4H-SiC, magnesium–carbon complex (Mg_{Si}–C_{i}), 4H polytype, charge +1, spin 1/2, on the quasi-cubic site of Si, about Cs symmetry, nucleus: C with 1 C at 1.52 Å and 3 Si at 1.91 to 1.95 Å, 1.52 Å from the atom with the most spin by DD-PBE0 on HSE06 geometries => isotropic ¹³C hyperfine coupling constant -2.03 MHz, dipolar ¹³C hyperfine coupling constant T (A∥ = a_iso + 2T) 7.29 MHz, atomic spin population (Voronoi partitioning) 0.068 electrons
C (space group Fd-3m), vacancy of C next to a vacancy of C, charge -1, spin 1/2, about Cs symmetry, nucleus: C with 4 C at 1.54 to 1.55 Å, 2.46 Å from the atom with the most spin, mean of 4 alike by DD-PBE0 on HSE06 geometries (remark: may be spin-contaminated) => isotropic ¹³C hyperfine coupling constant 26.6 MHz, dipolar ¹³C hyperfine coupling constant T (A∥ = a_iso + 2T) 3.47 MHz, atomic spin population (Voronoi partitioning) 0.027 electrons